Crystal; Case; Functional; Remark; Bader charge of the attacked Sn [e]; Bader charge of the leaving O [e]
SnO2 glass; reaction Sn-O + HF → Sn-F + H-O of one molecule with one Sn-O bond, at one 2.05 Å bond picked for a low transition state, with the attacked Sn bonded to 5 O, and the leaving O to 3 Sn at angles of 106° and 126° to the bond, before the molecule comes; r2SCAN+rVV10; a learned potential made the glass; 2.50; -1.26